First-principles data

According to r²SCAN, Zr2PtSi (Amm2) has a unscreened plasma energy of free electrons of 3.94 eV, a least unscreened plasma energy over polarisations of 2.87 eV, a lowest plasmon of 16.74 eV, a sunlight absorbed by an opaque piece of 44 %, a daylight through a 10 nm film of 24 % and a width of hyperbolic range of 0.00 eV. According to r²SCAN, Al2 Cu2 Sr1 (P4/nmm) has a unscreened plasma energy of free electrons of 5.40 eV, a least unscreened plasma energy over polarisations of 4.46 eV, a lowest plasmon of 12.62 eV, a plasmonic quality −ε1/ε2 at 633 nm of 1.2, a sunlight absorbed by an opaque piece of 29 % and a daylight through a 10 nm film of 38 %.